HSE06-D3(BJ)//r2SCAN+rVV10 predicts that the etch step (*Si)(*SiH)2Si• + CF3I(g) → (*Si)(*SiH)2SiI + CF3(g) (the dangling bond taking I from CF3I) on Si(110) with a monolayer of H (one on each outermost Si atom) (computational cell spanning 1.25 nm² in the surface plane) (remark: not checked against measurements) has a reactant adsorption energy (negative if bound) of -0.33 eV, a reaction energy from separated reactants to separated products of -0.75 eV, a ΔE$_{rxn}$ from isolated reactants to adsorbed products (before desorption) of -0.87 eV and a desorption energy of the gas-phase product of 0.12 eV.
HSE06-D3(BJ)//r2SCAN+rVV10 with a CCSD(T) cluster correction gives the reaction O-H* + SiH2(NMe2)2 → O-SiH2(NMe2)* + HNMe2 (first ligand exchange) on α-cristobalite SiO$_{2}$(101) surface with 4.9 single silanol groups/nm² (calculated in a cell of 1.63 square nanometers) (remark: not checked against measurements) a reactant adsorption energy (negative if bound) of -0.91 eV.
HSE06-D3(BJ)//r2SCAN+rVV10 predicts that the reaction O-H* + MoO2Cl2 → O-MoO2Cl* + HCl (first ligand exchange) on hydroxylated wurtzite ZnO(10-10), with 3.0 terminal OH, 3.0 bridging OH and 3.0 H2O per nm² (calculated in a cell of 1.34 square nanometers) (remark: not checked against measurements; includes a rearrangement of the surface; other bonds change too) has a reactant adsorption energy (negative if bound) of -1.43 eV.
r2SCAN+rVV10 predicts that the reaction PH3(g) + Cl* → PH2* + HCl(g) (exchange with a surface group; the molecule's H atom bonds to the surface group's Cl atom, and the rest of the molecule stays on the surface) at a surface In atom on otherwise clean InAs(110) (a neighbouring As bears H, 1.57 nm² cell) (remark: not checked against measurements) has an adsorption energy before reaction (negative if bound) of -0.91 eV and a reaction energy from separated reactants to separated products of 1.02 eV.
HSE06-D3(BJ)//r2SCAN+rVV10 with a CCSD(T) cluster correction gives the reaction CH3(g) + H* → CH4(g) (abstraction by a radical) at a surface Ge atom on H-terminated Ge(111) (cell cross-section 1.25 nm² parallel to the surface) (remark: not checked against measurements) an adsorption energy before reaction (negative if bound) of -0.06 eV and a reaction energy from separated reactants to separated products of -1.55 eV.
rev-vdW-DF2//r2SCAN+rVV10 predicts that the reaction O-H* + AsCl3 → O-AsCl2* + HCl (first ligand exchange) on hydroxylated HfO$_{2}$($\bar{1}$11) of the monoclinic phase, with 2.3 terminal and 2.3 bridging OH groups per nm² (calculated in a cell of 1.31 square nanometers) (remark: not checked against measurements; includes a rearrangement of the surface; the reference surface relaxed to a lower form; the surface rearranged as it relaxed) has a reactant adsorption energy (negative if bound) of -1.17 eV.
r2SCAN+rVV10 predicts that the reaction C2H4(g) → C2H4* (addition to dangling bonds; one C atom bonds to each site) at two top atoms that face each other across a trough (bare C and bare C) on otherwise H-terminated diamond (110) surface (cell cross-section 1.07 nm² parallel to the surface) (remark: not checked against measurements) has an adsorption energy before reaction (negative if bound) of -0.18 eV and an E$_{rxn}$ (product vs. separated reactants) of -3.55 eV.
HSE06-D3(BJ)//r2SCAN+rVV10 predicts that the ligand transfer F* + Zn(CH3)2 → CH3* + ZnF(CH3), which hands CH3 to a top Sc atom (originally bonded to 5 F) on ScF3(100) at its fivefold site (1.62 nm² cell) (remark: not checked against measurements) has an adsorption energy before reaction (negative if bound) of -1.09 eV and a reaction energy from the separated reactants to the separated products, in the surface's lowest form found of 1.85 eV.
HSE06-D3(BJ)//r2SCAN+rVV10 predicts that the reaction O-H* + SnCl4 → O-SnCl3* + HCl (first ligand exchange) on a-InGaZnO$_{4}$ (6.9 OH/nm²) (calculated in a cell of 1.16 square nanometers) (remark: not checked against measurements; one patch of a glass that a learned potential made) has a reactant adsorption energy (negative if bound) of -2.07 eV.
RPBE//r2SCAN+rVV10 gives the ligand transfer Cl* + Hdmae → dmae* + HCl (dmae = 2-dimethylaminoethoxide), which hands dmae to a top Ni atom (originally bonded to 5 Cl) on (10$\bar{1}$4) surface of NiCl$_{2}$ (simulation cell with a 1.44 nm² cross-section parallel to the surface) (remark: not checked against measurements) an adsorption energy before reaction (negative if bound) of -0.06 eV, an energy of reaction from the isolated reactants to the adsorbed products, without desorption of 0.45 eV and a reaction energy from the separated reactants to the separated products, in the surface's lowest form found of 0.30 eV.
r2SCAN+rVV10 gives the ligand transfer F* + TiCl4 → Cl* + TiFCl3, which hands Cl to a top Zr atom (originally bonded to 6 F) on amorphous ZrF$_{4}$ model (simulation cell with a 1.39 nm² cross-section parallel to the surface) (remark: not checked against measurements; one site of one small amorphous model) an adsorption energy before reaction (negative if bound) of -0.58 eV, a reaction energy from the separated reactants to the separated products of 0.04 eV, an energy of reaction from the isolated reactants to the adsorbed products, without desorption of -0.64 eV and a desorption energy (E$_{des}$) of the gas-phase product of 0.68 eV.
rev-vdW-DF2//r2SCAN+rVV10 gives the etch step COF2(g) → COF (on 1 As) + F (on 1 In) (COF2 breaking its C-F bond) on bare In0.5Ga0.5As(110) (1.46 nm² cell) (remark: not checked against measurements; the adsorbed state is a chemically bound adduct; the alloy is an ordered stand-in; the path starts from an adduct) a reactant adsorption energy (negative if bound) of -0.51 eV.
RPBE//r2SCAN+rVV10 predicts that the reaction Ga(C2H5)3(g) → Ga(C2H5)2* + C2H5* (dissociative adsorption; Ga(C2H5)2 goes to the P atom and C2H5 to the Ga atom) at two bonded surface atoms (bare Ga and bare P) on clean (110) GaP (calculated in a cell of 1.25 square nanometers) (remark: not checked against measurements) has a reactant adsorption energy (negative if bound) of 0.15 eV and an energy change on forming the product from the separated reactants of -0.29 eV.
ωB97M-V//r2SCAN+rVV10 predicts that the ligand transfer F* + Zn(C2H5)2 → C2H5* + ZnF(C2H5), which hands C2H5 to a top Hf atom (originally bonded to 6 F) on HfF4(100) (1.52 nm² cell) (remark: not checked against measurements) has an adsorption energy before reaction (negative if bound) of -0.84 eV, a reaction energy from the separated reactants to the separated products of 0.88 eV, an energy of reaction from the isolated reactants to the adsorbed products, without desorption of -1.11 eV and a desorption energy (E$_{des}$) of the gas-phase product of 1.98 eV.
RPBE//r2SCAN+rVV10 gives the reaction Al(CH3)3(g) + H* → Al(CH3)2* + CH4(g) (exchange with a surface group; the molecule's C atom bonds to the surface group's H atom, and the rest of the molecule stays on the surface) at a surface In atom on H-terminated InN(0001) (H-covered to 0.75 monolayer, 1.30 nm² periodic surface cell) (remark: not checked against measurements; a carrier lies partly on the slab's underside) an adsorption energy before reaction (negative if bound) of -0.16 eV.
r2SCAN+rVV10 gives the ligand transfer O* + PF5 → O-PF4* + F*, which hands F to a top Mg atom (originally bonded to 5 O) on adsorbate-free MgO(100) (simulation cell with a 1.41 nm² cross-section parallel to the surface) (remark: not checked against measurements) an adsorption energy before reaction (negative if bound) of -2.90 eV.
HSE06-D3(BJ)//r2SCAN+rVV10 predicts that the reaction MeOH → OMe* + H* (dissociative adsorption) on bare WO$_{3}$(001) slab of the monoclinic polymorph (cell cross-section 1.08 nm² parallel to the surface) (remark: not checked against measurements) has an adsorption energy before reaction (negative if bound) of -1.10 eV, an E$_{rxn}$ (product vs. separated reactants) of 0.18 eV and a reaction energy ΔE, separated reactants → product, at the most favorable site found of -0.19 eV.
RPBE//r2SCAN+rVV10 gives the reaction Ti(NMe2)4 → Ti(NMe2)3* + NMe2* (dissociative adsorption) on pristine Cu(110) surface (cell cross-section 1.08 nm² parallel to the surface) (remark: not checked against measurements) an adsorption energy before reaction (negative if bound) of 1.35 eV, an E$_{rxn}$ (product vs. separated reactants) of 1.60 eV and a reaction energy ΔE, separated reactants → product, at the most favorable site found of 1.00 eV.
rev-vdW-DF2//r2SCAN+rVV10 predicts that the etch step (*N)3Si(NH2) + HF(g) → (*N)2SiF(NH2) + *NH (HF breaking the Si-N back bond) on Si$_{3}$N$_{4}$ (amorphous, surface NH$_{2}$: 4.3 nm⁻², surface NH: 4.3 nm⁻²) (initial d(Si-N) = 1.73, 1.73, 1.79, 1.79 Å at the reacting Si, 1.79 Å bond broken, cell area 1.16 nm²) (remark: not checked against measurements; one patch of a glass that a learned potential made; one site of one small amorphous model; the surface is metastable, as it has a lower form) has a reactant adsorption energy (negative if bound) of -0.97 eV.
ωB97M-V//r2SCAN+rVV10 with a CCSD(T) cluster correction gives the reaction H(g) + F* → HF(g) (abstraction by a radical) at a surface Si atom on 4H-SiC(11$\bar{2}$0), otherwise H-terminated (with an H-terminated C neighbour, 1.07 nm² supercell) (remark: not checked against measurements) an adsorption energy before reaction (negative if bound) of 0.02 eV, a reaction energy from separated reactants to separated products of 0.79 eV, an energy of reaction from isolated reactants to adsorbed products, before any product desorbs of 0.56 eV and an E$_{des}$ of the gaseous product of 0.23 eV.
ωB97M-V//r2SCAN+rVV10 predicts that the reaction GaCl(g) + NH2* → NH(GaHCl)* (insertion in a surface bond) at a surface Al atom on H-terminated AlN(0001) apart from the reaction site (H coverage of 3/4 monolayer, adjacent Al-H group, surface supercell of 1.00 nm²) (remark: not checked against measurements; the surface rearranged as it relaxed) has an adsorption energy before reaction (negative if bound) of -2.17 eV.
HSE06-D3(BJ)//r2SCAN+rVV10 with a ωB97M-V cluster correction predicts that the reaction SiHCl3(g) → SiHCl2* + Cl* (dissociative adsorption; SiHCl2 goes to the Ge atom and Cl to the B atom) at the two atoms of one dimer (bare Ge and bare B) on H/Ge(001)-(2×1), H-covered everywhere but the reaction site (cell cross-section 2.56 nm² parallel to the surface) (remark: not checked against measurements) has an adsorption energy before reaction (negative if bound) of -0.52 eV.
rev-vdW-DF2//r2SCAN+rVV10 predicts that the etch step (*Ge)(*GeH)(*Si)Si(OH) + HBr(g) → (*Ge)(*Si)SiBr(OH) + *GeH2 (HBr breaking the Si-Ge dimer bond) on slab of Si$_{0.5}$Ge$_{0.5}$(100) with OH and H bonded to the Si and Ge atoms of each dimer, respectively, on alternating sides of the row (scission of the 2.46 Å bond at the Si center initially coordinated by one O (1.66 Å), one Si (2.36 Å) and two Ge (2.40, 2.46 Å), 1.22 nm² cell) (remark: not checked against measurements; one random arrangement of the alloy) has a reactant adsorption energy (negative if bound) of -0.46 eV and an energy of reaction (infinitely separated reactants to product) of -1.02 eV.
ωB97M-V//r2SCAN+rVV10 predicts that the ligand transfer F* + AlCl(CH3)2 → Cl* + AlF(CH3)2, which hands Cl to a top Zr atom (originally bonded to 5 F and 3 O; already with 2 Cl in place of as many F) on fluorinated monoclinic ZrO$_{2}$($\bar{1}$11) surface at a F coverage of 18.0 nm⁻² (simulation cell with a 1.33 nm² cross-section parallel to the surface) (remark: not checked against measurements; the starting surface has a lower form; the surface is metastable, as it has a lower form) has an adsorption energy before reaction (negative if bound) of -1.50 eV and an energy of reaction from the isolated reactants to the adsorbed products, without desorption of -1.04 eV.